Computed values

DD-PBE0 on HSE06 geometries predicts that a complex of an As-on-Ga antisite defect and substitutional O on the As site in gallium arsenide (GaAs) (charge 0, spin 1/2, about C3v symmetry, nucleus: As with 3 Ga at 2.45 to 2.48 Å and 1 As at 2.49 Å, 2.49 Å from the atom with the most spin, mean of 3 alike) (remark: this charge is never the stable one; the cell is far too small for this state; the isotropic part lacks core polarization) has an isotropic ⁷⁵As hyperfine coupling a of 111 MHz and an axial ⁷⁵As hyperfine coupling b (A∥ = a + 2b) of 6.09 MHz.